formula  symmetry  lab value  method  formation energy per atom [eV/atom]
CaB2O4  I-4  CaB2O4 (orthorhombic): formation enthalpy -2077 kJ/mol, or -3.075 eV/atom (298 K)  DFT-r2SCAN  -2.84
LaTe2S  Cmcm  -  rev-vdW-DF2  -1.34
NaNO3  C2/c  NaNO3 (R-3c): formation enthalpy -467 kJ/mol, or -0.968 eV/atom (298 K)  DFT-r2SCAN  -0.97
LiOsO3  R32  -  DFT-r2SCAN  -1.47
FeAlO(PO4)  C2/m  -  DFT-r2SCAN  -2.45
NdHO  P-62m  -  DFT-r2SCAN  -2.38
SrCo3Ru3As4  P-6m2  -  DFT-PBE  -0.34
Zn2Fe3O6  C2/m  -  r2SCAN+U  -1.56
TlSr2TaO6  I4/m  -  DFT-r2SCAN  -2.66
WMoCl4  Cm  -  r2SCAN+U+rVV10  -0.83
SrF2  P4/nmm  SrF2 (Fm-3m): formation enthalpy -1218 kJ/mol (298 K)  DFT-r2SCAN  -4.17
YCu3S3  R-3  -  r2SCAN+D4  -1.02
CdTi(BO3)2  R-3  -  DFT-r2SCAN  -2.59
Li2Pt2Ga3Sn  R3m  -  DFT-r2SCAN  -0.56
ScHfTi  Pmmn  -  DFT-r2SCAN  0.05
Hf3Os3Be2Si  P-62m  -  DFT-r2SCAN  -0.68
Ca2Rh3Be  R-3m  -  DFT-r2SCAN  -0.43
YFe3  Pm-3m  -  DFT-r2SCAN  0.42
NaBeFeO3  Cc  -  r2SCAN+U  -2.15
Hf2ZrNi9  P4/mmm  -  DFT-r2SCAN  -0.44
Ta2Ni2Ru  I4/mmm  -  DFT-r2SCAN  -0.34
RbGdO2  R-3m  -  DFT-HSE06  -2.67
KNO2  P21/c  KNO2 (phase not stated): formation enthalpy -370.2 kJ/mol (298 K)  DFT-r2SCAN  -0.98
ThCl2F2  C2/m  -  r2SCAN+rVV10  -3.52